At the r2SCAN level, Ti in an interstitial position (Tiᵢ) in hafnium silicate (space group No. 141) (remark: this charge state isn't settled) shows a Bader charge on Ti for defect charge state q = +1 of 1.39 e. At the harmonic transition-state theory on optB88-vdW//rev-vdW-DF2 level, CCO* → C2* + O*, Al/Cu-terminated η2-CuAl(001), axes b < c < a (remark: the same calculation in rev-vdW-DF2 missed its lab check on barriers; the surface itself rearranges) shows a log10(k1/s⁻¹), forward step, T = 200 °C of 5.3, a log10(k1/s⁻¹), forward step, T = 300 °C of 6.5, a log10(k1/s⁻¹), forward step, T = 400 °C of 7.4 and a log10 of the backward rate constant in site⁻¹ s⁻¹ at 300 °C and unit coverages of 1.8. At the r2SCAN level, an O atom (bonded to 3 Ga; to 4 Ga without the defect; 3.60 Å from the defect) at interstitial H (charge -1; as a hydroxyl; nearest metals Ga at 2.5 Å, Zn at 2.5 Å, Ga at 2.5 Å, Ga at 2.5 Å and Ga at 2.7 Å) in amorphous indium gallium zinc oxide with an atomic ratio of In:Ga:Zn = 1:4:1 (remark: not checked against measurements; a learned potential made the glass; metals trap two of the electrons, and in HSE06 such forms are almost never as stable as charge +1; includes a lasting rearrangement of the glass; without the cell's charged background, about 0.2 eV higher per unit of positive charge; with the core hole its sign may differ) shows an O 1s XPS binding energy shift (initial-state approximation) referenced to the mean of all O sites in the defect-free film of 0.10 eV and an initial-state O 1s core-level binding energy shift relative to the same atom in the defect-free structure of 0.05 eV. According to binary-encounter-Bethe (BEB) theory on G0W0 levels//ωB97X-D3(BJ), gaseous ZrOI2 (name: diiodooxozirconium) (remark: not checked against measurements) has a total ionization cross section at an incident electron energy of 100 eV of 15.6 Å², a total ionization cross section at an incident electron energy of 200 eV of 11.7 Å², a total ionization cross section at an incident electron energy of 500 eV of 6.65 Å² and a total ionization cross section at an incident electron energy of 1000 eV of 3.98 Å². At the PBEsol level, a 4-atom Cu cluster on bare Si(100), with buckled dimers (p(2×2)) (lowest form found, unreacted with the surface) (remark: the same calculation in r2SCAN+rVV10 missed its lab check; may include a change of the surface itself; an atom lies within the surface; includes the cost of raising sunken adatoms to the surface; the intact adatom is only metastable) shows an island binding energy per atom with respect to well-separated adatoms (> 0 if bound) of -0.23 eV and a detachment energy of one atom to an isolated adatom of -0.17 eV. According to PBEsol, Na/Ir(111) (single adatom) (remark: the same calculation in r2SCAN+rVV10 missed its lab check on metal adatoms) has an Eb of the adatom relative to the free atom (negative = bound) of -2.747 eV. According to RPBE//r2SCAN+rVV10, the reaction CH2* → CH* + H* (decomposition of an adsorbed fragment; the group's H moves to a surface Ge atom that is three or more bonds from its site) bridging neighbouring atoms of two dimers in one row (Ge and Ge) on otherwise clean Si(001)-2×1, with its top layer of Ge (2.36 nm² cell) (remark: not checked against measurements; the surface rearranged as it relaxed) has a reaction energy (to the product, at the best site found) of 0.28 eV. At the PBEsol on HSE06 geometries level, a pair made of Y-site Al and Y-site Al (Al(Y)–Al(Y)) in bixbyite yttria (charge -1, spin 1/2, on the Y site with 6 O at a mean 2.28 Å and the Y site with 6 O at a mean 2.28 Å, about C1 symmetry, nucleus: Y with 6 O at 2.21 to 2.41 Å, with the most spin) (remark: hardly checked against measurements for such a metal; the orbital term is left out, and may be large; the isotropic part lacks core polarization) shows an isotropic hyperfine constant a of yttrium-89 of -47.3 MHz and an anisotropic ⁸⁹Y hyperfine parameter b (A∥ = a + 2b) of -3.60 MHz. According to r2SCAN, InGaZnO₄ (space group R3m) with 6.25% Lu substitution on the In sublattice (7.7×10²⁰ cm⁻³) (crystalline, Ga and Zn in distinct layers, ordered neutral dopants, lattice constants fixed at pristine r2SCAN values, SOC neglected) (remark: not checked against measurements) has a dopant scattering strength for electrons 1.09 eV from the band edge at scattering vector 0.60 Å⁻¹, as rms matrix element times cell volume of 38 eV Å³. At the one-shot HSE06 on r2SCAN+rVV10 orbitals and geometries level, a free-standing (110) slab of tetragonal (P42/nmc) ZrO₂ with 8 cation layers (indices w.r.t. 3.6×3.6×5.2 Å cell, O swapped for 2 F on both sides, 2× per side per 26 Å²) (remark: not checked against measurements; the bare film is only metastable; it may have no barrier to the lower form; only metastable) shows an E(products) − E(reactants) per O replaced by 2 F when the clean slab reacts with HF and liberates H₂O of -2.531 eV and a ΔIP vs. bare film (bulk VBM reference, mean of both surfaces) of 0.08 eV. According to rev-vdW-DF2 + harmonic transition-state theory, hydrogen in-diffusion at Cu(100) (inward hop of the weakest-bound adsorbed H (15.4 nm⁻², 9/cell) from its most stable surface site to the most stable site ≤2.15 Å under the surface, other adatoms remaining on top, no tunneling) (remark: not checked against measurements; a lower minimum on the outer side makes the barrier from there higher; rough, as the saddle is mainly a motion of other atoms; the saddle leads to a state with another adatom moved) has a log₁₀(k/s⁻¹) at 200 °C of 9.7, a log₁₀(k/s⁻¹) at 300 °C of 10.3 and a log₁₀(k/s⁻¹) at 400 °C of 10.7. According to DD-PBE0 on HSE06 geometries, Y on Hf's site next to interstitial H in HfO2 (space group Pca21) (charge -1, spin 1/2, about C1 symmetry, nucleus: Hf with 7 O at 2.03 to 2.26 Å, 4.35 Å from the atom with the most spin) (remark: this charge is never the stable one; the electron may be partly the host's own; the isotropic part lacks core polarization) has an A_iso(¹⁷⁷Hf) of 18.3 MHz and a ¹⁷⁷Hf anisotropic hyperfine parameter b (A∥ = a + 2b) of 0.91 MHz. At the r2SCAN molecular dynamics level, one impact of a neutral 15 eV Ar atom on free monolayer of h-BN (incident along the normal, aimed at a point 0.1 Å from the middle of the widest gap between the top atoms, on a line that passes 1.35 Å from N at the top and 1.38 Å from B at the top, slab at 0 K, depths below the host's highest atom, negative above it) (remark: one trajectory, not a mean) shows a depth of the projectile at t = 1.3 fs of -3.24 Å, a depth of the projectile at t = 8.9 fs of -2.59 Å, a depth of the projectile at t = 16.6 fs of -1.96 Å, a depth of the projectile at t = 26.7 fs of -1.32 Å, a depth of the projectile at t = 62.9 fs of -1.54 Å and a depth of the projectile at t = 87.6 fs of -2.15 Å. According to harmonic transition-state theory on RPBE//rev-vdW-DF2, the reaction Ti(CH3)2Cp2* → Ti(CH3)2(Cp)* + (Cp)* on Si-terminated C54-TiSi2(111) precovered with 3.9 N(CH3)2 per nm² (lateral cell area: 1.82 nm²) (remark: the search may have missed a lower arrangement of the layer; a lower path may have been missed; only an estimate, as no saddle converged; may be too fast, as any rise to the separated fragments isn't counted; the reactant is unbound in this method, so this means little) has a log10(k1/s⁻¹), forward step, T = 200 °C of -15.2, a log10(k1/s⁻¹), forward step, T = 300 °C of -9.8 and a log10(k1/s⁻¹), forward step, T = 400 °C of -5.9. According to r2SCAN+rVV10, a free-standing (001) film of 6 cation layers cut from polar orthorhombic (Pca21) Hf0.5Zr0.5O2 (polar axis c, Hf and Zr in alternate planes, 1×2 cell, with 2 × (OH⁻ added on the positive face and H⁺ added on the negative face), doped with 2 Lu for Hf and 1 O vacancy per 53 Å² cell, dopants in the middle layers) (remark: not checked against measurements; includes a rearrangement of a face; sensitive to the arrangement of H; its sign can depend on which middle layer the dopants took) has a ΔE_vac(doped) − ΔE_vac(undoped) with ΔE_vac taken as positive minus negative polar face of -1.21 eV. At the transition-state theory on HSE06-D3(BJ)//r2SCAN+rVV10 level, the reaction AlMe2(OiPr) → AlMe(OiPr)* + Me* (dissociative adsorption) on bare anatase TiO2(101) (1.16 nm² cell) (remark: r2SCAN+rVV10 missed its lab check on barriers; a lower path may exist) shows a log10 of the first-order rate constant in s⁻¹ for barrier crossing from the adsorbed state at 100 °C of 3.1, a log10 of the first-order rate constant in s⁻¹ for barrier crossing from the adsorbed state at 200 °C of 5.3, a log10 of the first-order rate constant in s⁻¹ for barrier crossing from the adsorbed state at 300 °C of 6.7 and a log10 of the first-order rate constant in s⁻¹ for barrier crossing from the adsorbed state at 400 °C of 7.8.